Calculated properties

With r²SCAN, we obtain for the Se–Au complex (Se_Si–Au_Si) in silicon-I (spin magnetic moments of 2 and 1 μB in charge states +1 and 0, respectively) (remark: the spin is unsure; the carrier changes its orbital on the way; such barriers missed their lab check, and real ones can be far lower) a Marcus barrier for conduction-band electron capture by the +1 charge state of 0.20 eV and a non-radiative hole-capture barrier by Marcus theory, starting from charge state 0 of 0.08 eV.
Calculations on Ca on Ga's site next to a vacancy of O in beta-Ga2O3 (C2/m) (on the O site with 3 Ga neighbours at a mean 1.91 Å and the Ga site with 6 O neighbours at a mean 2.00 Å, net spin 0 μB at charge +1 and 1 μB at charge 0) with HSE (remark: one charge is never the lowest (negative U); one vibration describes it poorly; the host also self-traps holes; from an extrapolated curve; such barriers missed their lab check, and real ones can be far lower) yield a non-radiative hole-capture barrier by Marcus theory, starting from charge state 0 of 0.21 eV.